Calculated properties

formula, space group, case, functional, remark, result
LaPSe, Pnma, -, PET-OMAD-S (machine-learned potential), -, shear modulus (Hill average) 31.43 GPa; Young's modulus (Hill average) 79.98 GPa; Poisson's ratio (Hill average) 0.273; longitudinal speed of sound in a polycrystal 4.146 km/s; transverse speed of sound in a polycrystal 2.318 km/s; elastic Debye temperature 268.0 K
Sr2IrPt3Ga4, P-4m2, "neutral Ga-on-Pt antisite (4-fold site), 30-atom cell", HSE06, -, density of states within about 0.4 eV of the Fermi level 0.376 states/eV per atom
CdHg5Te6, P31m, -, PET-OMAD-S (machine-learned potential), -, shear modulus (Hill average) 10.64 GPa; Young's modulus (Hill average) 29.22 GPa; highest zone-centre vibration of the computed cell 146.2 cm⁻¹; energy of mixing from CdTe and HgTe in the P63mc structure 1.934 meV/atom; Poisson's ratio (Hill average) 0.373; longitudinal speed of sound in a polycrystal 2.643 km/s
TiV2Ru, F-43m, "(110) surface plane, 10.6 Å film", LDA, -, calculated band gap 0.00 eV
NbMoS3Se, Pm, "sheet, 1 layer", r2SCAN+D3(BJ), -, cleavage energy 0.49 J/m²
Mg2Cd3Te5, R3m, "(11-20) surface plane, 9.2 Å film", r2SCAN, -, surface energy 0.31 J/m²
TiV8Mo3, P3m1, "Ta substituting for Mo (next to 3 Mo, 1 Ti and 12 V), 1 in 9", r2SCAN, -, lattice constant a 4.979 Å; lattice constant c 7.998 Å; mean distance from the doped site to its 16 nearest neighbours 2.937 Å; change in volume per atom 0.445 %
Mg2CdO3, C2/c, -, MACE-MPA-0 (machine-learned potential), -, bulk modulus 135 GPa
Ag4Al7, C2/m, "(001) surface plane, 19.7 Å film", BEEF-vdW, -, calculated band gap 0.00 eV
NaGaTe2, I-42d, -, MACE-MPA-0 (machine-learned potential), -, shear modulus (Hill average) 7.26 GPa; Young's modulus (Hill average) 19.45 GPa; elastic constant C11 40.33 GPa; elastic constant C12 13.52 GPa; elastic constant C13 16.59 GPa; elastic constant C33 19.38 GPa
InAuCuBi, P3m1, -, HSE06, -, density of states within about 0.4 eV of the Fermi level 0.310 states/eV per atom
La2IrPd, P2_1/m, "(010) surface plane, 6.5 Å film", r2SCAN, -, calculated band gap 0.00 eV
La2AlSi, P2_1/m, "(100) surface plane, 11.7 Å film", OFR2, -, density of states within about 0.2 eV of the Fermi level 1.242 states/eV per atom
Ca2TeCl2, P-3m1, -, HSE06, -, calculated smallest direct gap 4.054 eV
Zr4InBi, Cmmm, -, PBEsol, -, volume 22.3 Å³ per atom
NiAg2Al5, R3m, "(11-20) surface plane, 4.3 Å film", HSE12, "doubtful: the cells may differ in a second way, such as a distortion that only some of them made, so their differences needn't come from the stated change", work function 4.43 eV
CrTaF6, P4/mmm, -, vdW-DF2, -, net moment 0.31 μB per atom
MgHf2In3, P4/mmm, "(110) surface plane, 4.4 Å film", vdW-DF3-opt1, -, density of states within about 0.2 eV of the Fermi level 1.064 states/eV per atom
ScAuZnAl, -, "(110) film, about 9 Å thick, with Cd for the outermost Zn", HSE06, -, calculated band gap 0.00 eV
A-site-ordered perovskite YMn3Al4O12, -, "cadmium dopant on a manganese site, 1 in 6", r2SCAN, not the ground state, lattice constant a 7.205 Å; mean distance from the doped site to its 4 nearest neighbours 2.133 Å; change in volume per atom 1.627 %
CoAu3Al6, P3m1, -, r2SCAN, -, energy of formation -0.41 eV per atom
KScO2, P63/mmc, "(11-20) surface, 6.4 Å film", PBEsol, -, electron affinity 0.95 eV
Bi6O3GeS5, Cm, far pair, BEEF-vdW, doubtful, net spin moment of the cell 1.996 μB
TaMoSi2C4, P3m1, -, TM, -, density of states within about 0.2 eV of the Fermi level 0.406 states/eV per atom